Within ωB97X-V, the gas-phase oxidative addition Ru(cymene) + Si2H6 → Ru(cymene)(SiH3)2 (cymene: p-cymene) is found to have a Hirshfeld partial charge on the Ru atom of the first reactant of 0.19 e.
interstitial O near the interface of amorphous La2O3 on amorphous SiO2 (5.3 Å into the amorphous La2O3 from interface 1, bonded to 3 La + 1 O at charge +2, bonded to 4 La at charge -2) was studied in HISS (remark: one site in one model; a metastable level in HSE06; the same calculation in HSE06 missed its lab check), where its +2/+1 CTL referenced to the VBM of amorphous La2O3 equals 2.40 eV and its +1/0 CTL referenced to the VBM of amorphous La2O3 equals 1.08 eV.
Within binary-encounter-Bethe (BEB) theory on G0W0 levels//ωB97X-D3(BJ), gaseous ReOF (name: fluorooxorhenium) (remark: not checked against measurements) is found to have a 70 eV total electron ionisation (EI) cross-section of 7.92 Å², a 100 eV total electron ionisation (EI) cross-section of 7.96 Å², a 200 eV total electron ionisation (EI) cross-section of 6.73 Å², a 500 eV total electron ionisation (EI) cross-section of 4.19 Å² and a 1000 eV total electron ionisation (EI) cross-section of 2.60 Å².
Within r2SCAN+rVV10, the band of the wag of PH2 bonded to Si (one mode per cell) at the reacting site after the step PH3(g) → PH2* + H* (at the two atoms of one dimer (bare Si and bare Si)) on bare Si0.25Ge0.75(001)-2×1 (2.5 nm² cell) (remark: not checked against measurements; the product may have lower forms) is found to have an infrared band strength per cell for out-of-plane polarisation of 1.3 km/mol.
polar orthorhombic (Pca21) HfO2 with Ce on 6.25% of the cation sites ((001) film at +3% biaxial strain, one quasi-random Hf30Ce2O64 cell, uniform polarization reversal with the polar and spacer layers swapping roles) was studied in PBEsol (remark: the same calculation in r2SCAN+rVV10 missed its lab check; real films switch at far lower fields), where its forward intrinsic coercive field (maximum-slope estimate from the switching path) equals 26.7 MV/cm and its intrinsic coercive field from the maximum slope of the switching path, backward equals 28.8 MV/cm.
The complex formed by Mn replacing Ga and a vacant N site (Mn_{Ga}–Vac_{N}) in wurtzite GaN in P6_3mc, No. 186 (net spin 5 μB at charge 0 and 4 μB at charge -1) was studied in DD-r2SCAN + one-dimensional multiphonon theory with HSE06 coupling (remark: other routes probably dominate; such values missed their lab check badly, and real capture can be far faster), where its direct MPE electron capture cross section at 300 K (initial charge 0) equals 2.6e-17 cm².
Within LDA, perovskite-phase BaTiO3 with 2 erbium substituted for titanium and 1 oxygen vacancy for every 8 formula units (lowest arrangement found, stress-free, space group P1, pseudocubic axes a ≤ b ≤ c, single domain at 0 K and fixed strain) (remark: the same calculation in r2SCAN+rVV10 missed its lab check) is found to have a lowest principal static dielectric constant of 25.5, a principal static dielectric constant ε_2 (ε_1 ≤ ε_2 ≤ ε_3) of 30.6 and a max. principal static k-value of 33.0.
Within HISS, a regular Si-O bond near the interface of nitrided SiO2 on Si0.75Ge0.25(110) strained to Si (0.0 Å into the amorphous SiO2 from interface 1, total charge 0, reaction: among the atoms of Si-O + H2, a step that breaks H-H and forms Si-H and O-H) (remark: one path at one site in one model; not checked against measurements) is found to have an energy of the final state relative to the initial state of 1.21 eV.
Bi replacing Y (Bi_{Y}) in bixbyite Y2O3 (on the Y site with 6 O neighbours at a mean 2.28 Å, net spin 1 μB at charge +1 and 0 μB at charge 0) was studied in HSE06 (remark: one charge is never the lowest (negative U); the host also self-traps holes; such barriers missed their lab check, and real ones can be far lower), where its classical hole-capture energy barrier from the crossing of the configuration-coordinate curves, initial charge 0 equals 0.14 eV and its activation barrier for capture of a hole at charge 0, Marcus model equals 0.09 eV.
Within ωB97M-V/SMD//B3LYP-D4, the aqueous reaction of water with the SiGe model cluster Si(GeH3)(OH)F-GeH3 that breaks the Si–Ge bond (3 further explicit waters, in pure water, associative path) (remark: this method missed its lab check; the change with temperature is unreliable; ωB97M-V's barriers for Ge and SiGe are far above those from measured etch rates) is found to have a free energy of activation ΔG_act (80 °C, max. rise from reactants or any prior minimum) of 79.5 kJ/mol, a common logarithm of the transition-state theory (TST) rate per bond per second in pure water at 80 °C of 1.1, a free energy of activation ΔG_act (160 °C, max. rise from reactants or any prior minimum) of 94.1 kJ/mol and a common logarithm of the transition-state theory (TST) rate per bond per second in pure water at 160 °C of 1.6.
the gas-phase protolysis TaH3Cp2 + N2H4 → TaH2(NH2NH)Cp2 + H2 was studied in r2SCAN-D4//ωB97X-D3(BJ) (remark: the same calculation in ωB97M-V missed its lab check on activation energies; part of the path wasn't followed, so the barrier may be higher), where its 298 K activation enthalpy for the singlet channel measured from the separated-reactant asymptote equals 181.8 kJ/mol.
Within harmonic transition-state theory on r2SCAN+rVV10//rev-vdW-DF2, the reaction Ni(tmeda)Cl2* → NiCl2* + tmeda* on Al/Ni-terminated NiAl(110) precovered with 11.0 H per nm² (1.64 nm² cell, tmeda: tetramethylethylenediamine) (remark: the same calculation in rev-vdW-DF2 missed its lab check on clean surfaces' barriers; any barrier to entering the layer is left out; only an estimate, as no saddle converged; may be too fast, as any rise to the separated fragments isn't counted; may be bound too weakly, as this method favours another spin) is found to have a base-10 logarithm of the reaction probability per incident gas molecule at 300 °C, if not blocked by the layer of 0.0.